Formula & Space group & Case & Functional & Remark & Result \\
\hline
LiLa$_{2}$FeO$_{6}$ & R$\bar{3}$ & Pb substitutional on Fe, 1 in 4 & r²SCAN & not the ground state & computed gap between the highest occupied and lowest unoccupied levels 0.000 eV \\
Rh$_{2}$Co$_{3}$Ru & P$\bar{1}$ & - & PBEsol & - & DOS near E$_{F}$ (about ±0.4 eV) 1.345 states/eV per atom; DOS spin polarization near E$_{F}$ -15.83 %; polycrystalline shear modulus in the Voigt-Reuss-Hill approximation 141.5 GPa; Young's modulus (Voigt–Reuss–Hill average) 359.3 GPa; largest single-site spin moment (m$_{max}$) 1.573 μB; polycrystalline Poisson's ratio ν (Hill average) 0.269 \\
USiS & P4/nmm & (1 0 0) surface plane, 5.6 Å film & SevenNet-0 (machine-learned potential) & - & surface energy 1.23 J/m^2 \\
vacancy-ordered double perovskite cesium hexabromostannate(IV) & - & - & PET-MAD-S 1.6+D3(BJ) (machine-learned potential) & - & formation energy per atom -1.66 eV/atom \\
Sr$_{3}$In$_{4}$O$_{9}$ & R32 & - & r²SCAN & - & formation energy per atom -2.27 eV/atom \\
Heusler HfAu$_{2}$In & - & Pb substitutional on In, 1 in 8 & r²SCAN & - & a-axis lattice constant 6.761 angstrom; average of the 8 shortest interatomic distances from the doping site 3.004 angstrom; volume change per atom 1.126 % \\
MnAgZn & P4/nmm & (1 0 0) surface plane, 6.9 Å film & PBEsol+DMFT & - & max. long-lived d moment (PM state) 3.323 μB; highest instantaneous on-site magnetic moment of the d electrons 3.507 μB \\
Ca$_{5}$AuZn$_{4}$ & P4/mmm & - & r²SCAN & - & a-axis lattice constant 3.628 angstrom; c 18.41 angstrom \\
Ti2Cr2CN3 & R-3m & (11-20) surface, 4.4 Å film & TASK & - & computed E$_{gap}$ 0.00 eV \\
Zr$_{2}$TiCu & - & (110) thin film, about 11 Å thick, with Au for the outermost Cu & PBEsol & - & DOS near E$_{F}$ (about ±0.2 eV) 1.162 states/eV per atom \\
MgZn$_{2}$Se$_{3}$ & I$\bar{4}$m2 & (1 0 0) surface plane, 4.0 Å film & PBEsol & - & EA 3.45 eV \\
PbCd$_{2}$Se$_{3}$ & C2/c & - & r2SCAN+rVV10 & - & formation energy per atom -0.66 eV/atom \\